| compound | system | functional | remark | result |
|---|---|---|---|---|
| slab model of the monoclinic ZrO2 (100) surface (P21/c, free-standing, 6 cation layers) | double-sided NH3 adsorption, 2 per side per 28 Å² cell | r2SCAN+rVV10 | not checked against measurements | ECoN in cation layer 1 from the surface (mean of both sides) 6.5; ECoN in cation layer 2 from the surface (mean of both sides) 6.75; ECoN in cation layer 3 from the surface (mean of both sides) 6.7 |
| freestanding (001)-oriented HfO2 thin film 6 cation layers thick, cut from the ferroelectric orthorhombic Pca2_1 phase | polar c axis, 2 F⁻ adsorbed on the positive surface and 2 O replaced by F on the negative surface per 26 Å² cell, faces labeled by the as-cut polarization | r2SCAN+rVV10 | not checked against measurements; the film left that phase as it relaxed, and what it became depends on the search | layer-resolved ECoN, cation layer 1 from the positive (P+) polar surface 6.0; layer-resolved ECoN, cation layer 2 from the positive (P+) polar surface 6.7; layer-resolved ECoN, cation layer 3 from the positive (P+) polar surface 6.8; layer-resolved ECoN, cation layer 4 from the positive (P+) polar surface 6.8; layer-resolved ECoN, cation layer 5 from the positive (P+) polar surface 6.7; layer-resolved ECoN, cation layer 6 from the positive (P+) polar surface 6.0 |
| freestanding (001)-oriented Hf0.5Zr0.5O2 thin film 2 cation layers thick, cut from the ferroelectric orthorhombic Pca2_1 phase | P ∥ c, alternating Hf/Zr planes, 1 × (OH⁻ on the P+ face, H⁺ on the P− face) adsorbed per 26 Å² | r2SCAN+rVV10 | not checked against measurements; it may have no barrier to the lower form; only metastable | layer-resolved ECoN, cation layer 1 from the positive (P+) polar surface 5.4; layer-resolved ECoN, cation layer 2 from the positive (P+) polar surface 5.6 |